Computed values

Task: estimate the r2SCAN result for a dilute As impurity in CaGe₂Ru₂ in I4/mmm (remark: it replaces Ge).
Answer: heat of solution at saturation -0.05 eV and change of volume -0.4 Å³ per solute atom

Q: What does r2SCAN with HSE06 band edges give for N_O in Mg₂Mo₃O₈ in P6₃mc (under growth conditions most conducive to the defect, on the 2a site at (0, 0, 0.05))?
A: The formation energy with Fermi level in mid gap is 1.29 eV.

Q: What does r2SCAN give for the (Si_La + V_O) complex in hexagonal La₂O₃ in P-3m1?
A: The metastable transition level above valence band (+1/0) is 3.90 eV and the metastable transition level above valence band (0/-1) is 3.96 eV.

Task: estimate the HSE06 result for Ga vacancy in Ga2SbP in I-42d.
Answer: transition level above valence band (+1/-1) 0.51 eV and transition level below conduction band (+1/-1) 1.09 eV